hydrogenated amorphous silicon carbonitride (a-SiCN:H, 39 at.% H, Si36N22C28H54 cell), reaction Si-H + H2O → Si-OH + H2 of one molecule with one Si-H bond, at one 1.49 Å bond picked as typical, with the attacked Si bonded to 1 H, 1 N and 2 C, and the leaving H to 1 Si
functional: transition-state theory on r2SCAN+rVV10
remark: not checked against measurements; the glass is a bond-switching model; may be several orders of magnitude too high; no tunnelling or back reaction
log₁₀ k (k in s⁻¹, from the reactant complex, 25 °C): -22.0
log₁₀ k_eff (effective rate per bond in s⁻¹, equilibrium with 1 bar gas, 25 °C): -22.0

inward diffusion of O at the ferromagnetic Co(0001) surface, 2.1 O atoms/nm², from its most stable site up to 2.15 Å deep to that 2.15 to 4.3 Å deep
functional: RPBE + harmonic transition-state theory on rescaled rev-vdW-DF2 geometries and vibrations
base-10 logarithm of the rate constant in s⁻¹ at 200 °C: -4.3
base-10 logarithm of the rate constant in s⁻¹ at 300 °C: -1.3
base-10 logarithm of the rate constant in s⁻¹ at 400 °C: 0.8

gas-phase reaction AlH2(CH3) → Al(CH3) + H2
functional: transition-state theory on PBE0-D3(BJ) with Lindemann falloff
remark: the same calculation in ωB97M-V missed its lab check on main-group rates
log10(k_uni/s⁻¹) at 300 °C, 100 Pa N2 buffer gas: -11.6

inward diffusion of H at the Ru/Si-terminated CsCl-type RuSi(110) surface, 1.4 H atoms/nm², from its most stable site up to 2.15 Å deep to that 2.15 to 4.3 Å deep, no tunneling
functional: RPBE + harmonic transition-state theory on rescaled rev-vdW-DF2 geometries and vibrations
remark: not checked against measurements
base-10 logarithm of the rate constant in s⁻¹ at 200 °C: 5.2
base-10 logarithm of the rate constant in s⁻¹ at 300 °C: 6.5
base-10 logarithm of the rate constant in s⁻¹ at 400 °C: 7.5

TiO2 glass, reaction Ti-O + H2 → Ti-H + H-O of one molecule with one Ti-O bond, at one 1.92 Å bond picked as typical, with the attacked Ti bonded to 6 O, and the leaving O to 3 Ti at angles of 102° and 160° to the bond
functional: transition-state theory on r2SCAN+rVV10
remark: not checked against measurements; a learned potential made the glass; the search is unsure in glasses with a metal; reducing the cations instead may be far more favourable; the attacked bond doesn't fully break; no tunnelling or back reaction
log₁₀ k (k in s⁻¹, from the reactant complex, 400 °C): -1.4
log₁₀ k_eff (effective rate per bond in s⁻¹, equilibrium with 1 bar gas, 400 °C): -10.6
log₁₀ k (k in s⁻¹, from the reactant complex, 900 °C): 4.3
log₁₀ k_eff (effective rate per bond in s⁻¹, equilibrium with 1 bar gas, 900 °C): -3.5

H in-diffusion at Al/Ir-terminated IrAl(110), 2.0 H atoms/nm², from its most stable site up to 2.15 Å deep to that 2.15 to 4.3 Å deep, no tunneling
functional: rev-vdW-DF2 + harmonic transition-state theory
remark: not checked against measurements
base-10 logarithm of the rate constant in s⁻¹ at 200 °C: 4.3
base-10 logarithm of the rate constant in s⁻¹ at 300 °C: 5.9
base-10 logarithm of the rate constant in s⁻¹ at 400 °C: 7.0

inward diffusion of O at the W(110) surface, 1.8 O atoms/nm², from its most stable site on the surface to that 2.15 to 4.3 Å deep
functional: rev-vdW-DF2 + harmonic transition-state theory
base-10 logarithm of the rate constant in s⁻¹ at 200 °C: -44.5
base-10 logarithm of the rate constant in s⁻¹ at 300 °C: -34.5
base-10 logarithm of the rate constant in s⁻¹ at 400 °C: -27.5

H in-diffusion at Al/Ni-terminated NiAl(110), 1.4 H atoms/nm², from its most stable site on the surface to that up to 2.15 Å deep, no tunneling
functional: rev-vdW-DF2 + harmonic transition-state theory
remark: not checked against measurements
base-10 logarithm of the rate constant in s⁻¹ at 200 °C: -0.3
base-10 logarithm of the rate constant in s⁻¹ at 300 °C: 2.0
base-10 logarithm of the rate constant in s⁻¹ at 400 °C: 3.6

outward hopping of atomic O at the Ru(0001) facet, the most weakly bound atom of an adsorbed layer of 5.2 O atoms/nm² (3 per cell), with the others left on the surface, from its most stable site 2.15 to 4.3 Å deep to that up to 2.15 Å deep
functional: BEEF-vdW + harmonic transition-state theory on rescaled rev-vdW-DF2 geometries and vibrations
remark: not checked against measurements
base-10 logarithm of the rate constant in s⁻¹ at 200 °C: -1.5
base-10 logarithm of the rate constant in s⁻¹ at 300 °C: 1.1
base-10 logarithm of the rate constant in s⁻¹ at 400 °C: 2.9

gas-phase reaction SiF(CH3)3 → SiF(CH2)(CH3) + CH4
functional: transition-state theory on CCSD(T)//PBE0-D3(BJ) with Lindemann falloff
remark: the same calculation in ωB97M-V missed its lab check on main-group rates
log10(k_uni/s⁻¹) at 300 °C, 100 Pa N2 buffer gas: -20.4

MgAl2O4 glass, reaction Al-O + H2O → Al-OH + H-O of one molecule with one Al-O bond, at one 1.83 Å bond picked for a low transition state, with the attacked Al bonded to 4 O, and the leaving O to 3 Al at angles of 112° and 131° to the bond
functional: transition-state theory on r2SCAN+rVV10
remark: not checked against measurements; a learned potential made the glass; other bonds change too; may be several orders of magnitude too high; the search is unsure in glasses with a metal; no tunnelling or back reaction
log₁₀ k (k in s⁻¹, from the reactant complex, 25 °C): 12.1

outward C diffusion step at the CoSi2(110) surface terminated by Co and Si, 1.2 C atoms/nm², from its most stable site 2.15 to 4.3 Å deep to that up to 2.15 Å deep
functional: r2SCAN+rVV10 + harmonic transition-state theory on rescaled rev-vdW-DF2 geometries and vibrations
remark: not checked against measurements; metastable, as a structure with a displaced host atom lies lower; a lower route may have been missed; a lower minimum on the inner side makes the barrier from there higher
base-10 logarithm of the rate constant in s⁻¹ at 200 °C: 7.4
base-10 logarithm of the rate constant in s⁻¹ at 300 °C: 8.4
base-10 logarithm of the rate constant in s⁻¹ at 400 °C: 9.2